At the HSE06 level, ZrRuIr<sub>6</sub> (P4/mmm) shows a DOS near E<sub>F</sub> (about ±0.2 eV) of 0.604 states/eV per atom. According to SG4, rock salt indium phosphide (Fm-3m) has a DOS near E<sub>F</sub> (about ±0.2 eV) of 0.519 states/eV per atom and a Fermi velocity averaged over the Fermi surface of 7.493 10⁵ m/s. According to r²SCAN+SOC, tetragonal Cu2LaSc (P4/mmm) has a DOS near E<sub>F</sub> (about ±0.2 eV) of 0.743 states/eV per atom and a Fermi velocity averaged over the Fermi surface of 4.438 10⁵ m/s. At the HSE06 level, ordered Hf<sub>0.5</sub>Ti<sub>0.5</sub>Ru (Fm-3m) ((001)-plane biaxial strain: +1.2%) shows a DOS near E<sub>F</sub> (about ±0.2 eV) of 0.165 states/eV per atom, a strain-induced change in total energy of 6.666 meV/atom and a mean in-plane normal stress in the tension-positive convention of 5.706 GPa. At the LDA level, kotulskite (PdTe) (P63/mmc) (-0.75% uniaxial strain along [0001]) shows a DOS near E<sub>F</sub> (about ±0.2 eV) of 0.523 states/eV per atom. According to HSE06, Y<sub>2</sub>Ni<sub>3</sub>P<sub>4</sub> (P-4m2) has a DOS near E<sub>F</sub> (about ±0.2 eV) of 0.229 states/eV per atom. At the r2SCAN level, Nb<sub>2</sub>RuCu (Cmmm) shows a DOS near E<sub>F</sub> (about ±0.2 eV) of 0.761 states/eV per atom, a Fermi velocity averaged over the Fermi surface of 4.691 10⁵ m/s, a Drude plasma energy ħω_p averaged over directions of 5.959 eV and a product of resistivity and electron mean free path, averaged over directions of 7.938 10⁻¹⁶ Ω m². At the r2SCAN level, In2B3P2Sb3 (Imm2) (on the lattice of In2B3As2Sb3) shows a DOS near E<sub>F</sub> (about ±0.2 eV) of 0.180 states/eV per atom. According to LDA (VWN), YLiGa (P63/mmc) (at 4 GPa) has a DOS near E<sub>F</sub> (about ±0.2 eV) of 1.116 states/eV per atom. According to PBEsol, MgSc<sub>2</sub>Ga (Fm-3m) has a DOS near E<sub>F</sub> (about ±0.2 eV) of 0.704 states/eV per atom, a Fermi velocity averaged over the Fermi surface of 2.694 10⁵ m/s, a Drude plasma energy ħω_p averaged over directions of 2.853 eV and a product of resistivity and electron mean free path, averaged over directions of 18.79 10⁻¹⁶ Ω m². According to PBEsol+SOC, LaYPd<sub>2</sub>Ga<sub>2</sub> (P-3m1) has a DOS near E<sub>F</sub> (about ±0.2 eV) of 0.804 states/eV per atom. At the r2SCAN level, Ta<sub>3</sub>Rh<sub>5</sub> (Cmmm) ((001)-plane biaxial strain: -1.6%) shows a DOS near E<sub>F</sub> (about ±0.2 eV) of 0.730 states/eV per atom, a strain-induced change in total energy of 6.846 meV/atom and a mean in-plane normal stress in the tension-positive convention of -4.687 GPa. At the r²SCAN+D3(BJ) level, Ga<sub>3</sub>BN<sub>2</sub>P<sub>2</sub> (P3m1) (using the Al<sub>3</sub>BN<sub>2</sub>P<sub>2</sub> cell parameters) shows a DOS near E<sub>F</sub> (about ±0.2 eV) of 0.044 states/eV per atom. At the TM level, AuCoPd<sub>2</sub>As<sub>2</sub> (P-4m2) shows a DOS near E<sub>F</sub> (about ±0.2 eV) of 0.528 states/eV per atom, a spin polarization near the Fermi level of 21.02 % and a maximum atom-resolved spin moment of 1.389 μ_B. According to PBEsol+SOC, Au<sub>5</sub>Tl (Cmmm) has a DOS near E<sub>F</sub> (about ±0.2 eV) of 0.321 states/eV per atom. At the LDA level, Ta<sub>4</sub>AlC<sub>2</sub>As (P-6m2) shows a DOS near E<sub>F</sub> (about ±0.2 eV) of 0.340 states/eV per atom. According to PBEsol, SrCuP (P63/mmc) (on the lattice of BaCuP) has a DOS near E<sub>F</sub> (about ±0.2 eV) of 0.210 states/eV per atom. According to SCAN, Hf<sub>2</sub>CSe MAX phase has a DOS near E<sub>F</sub> (about ±0.2 eV) of 0.169 states/eV per atom. According to LDA, PdNiSb (F-43m) (using the AuNiSb cell parameters) has a DOS near E<sub>F</sub> (about ±0.2 eV) of 0.680 states/eV per atom, a Fermi velocity averaged over the Fermi surface of 6.317 10⁵ m/s and a maximum atom-resolved spin moment of 0.000 μ_B. According to optB88-vdW, Mn<sub>2</sub>CoSn (F-43m) ((111)-plane biaxial strain: +1%) has a DOS near E<sub>F</sub> (about ±0.2 eV) of 1.362 states/eV per atom and a Fermi velocity averaged over the Fermi surface of 2.063 10⁵ m/s. According to r2SCAN, Zr<sub>2</sub>NiSi<sub>2</sub> (P4/mbm) has a DOS near E<sub>F</sub> (about ±0.2 eV) of 0.426 states/eV per atom. At the r2SCAN level, BaCaPdCd (R3m) shows a DOS near E<sub>F</sub> (about ±0.2 eV) of 0.647 states/eV per atom and a Fermi velocity averaged over the Fermi surface of 3.878 10⁵ m/s. According to r2SCAN, BaAuIn (P-6m2) (using the BaPdIn cell parameters) has a DOS near E<sub>F</sub> (about ±0.2 eV) of 0.660 states/eV per atom, a Fermi velocity averaged over the Fermi surface of 5.548 10⁵ m/s, a Drude plasma energy ħω_p averaged over directions of 4.683 eV, a basal-plane Drude plasma energy ħω_p of 4.854 eV, an unscreened plasma frequency along c of 4.319 eV and a product of resistivity and electron mean free path, averaged over directions of 15.56 10⁻¹⁶ Ω m². At the LDA level, In<sub>3</sub>AlSb<sub>2</sub>As<sub>2</sub> (R3m) ((0001)-plane biaxial strain: -2.4%) shows a DOS near E<sub>F</sub> (about ±0.2 eV) of 0.043 states/eV per atom. According to WC, Zr<sub>4</sub>PtZn (Cmmm) has a DOS near E<sub>F</sub> (about ±0.2 eV) of 0.727 states/eV per atom. According to HSE06, W<sub>2</sub>Ag<sub>2</sub>CuAl<sub>3</sub> (P4mm) has a DOS near E<sub>F</sub> (about ±0.2 eV) of 0.352 states/eV per atom. At the HISS level, Zr<sub>2</sub>Al (I4/mcm) shows a DOS near E<sub>F</sub> (about ±0.2 eV) of 0.757 states/eV per atom. At the AM05 level, AuAg2In (I4/mmm) shows a DOS near E<sub>F</sub> (about ±0.2 eV) of 0.291 states/eV per atom and a Fermi velocity averaged over the Fermi surface of 11.40 10⁵ m/s. At the r2SCAN level, Mo<sub>2</sub>NbIr (P4<sub>2</sub>/mmc) shows a DOS near E<sub>F</sub> (about ±0.2 eV) of 1.155 states/eV per atom. At the PBEsol+SOC level, Mn2Ge (P63/mmc) shows a DOS near E<sub>F</sub> (about ±0.2 eV) of 0.938 states/eV per atom, a maximum atom-resolved spin moment of 2.203 μ_B and a largest orbital moment magnitude on any atom of 0.044 μ_B. At the PBEsol level, AgZnSbO<sub>4</sub> (I-4) (using the AgZnAsO<sub>4</sub> cell parameters) shows a DOS near E<sub>F</sub> (about ±0.2 eV) of 0.252 states/eV per atom. According to r²SCAN-L, Hf<sub>2</sub>ZrCN<sub>2</sub> (I4/mmm) has a DOS near E<sub>F</sub> (about ±0.2 eV) of 0.238 states/eV per atom.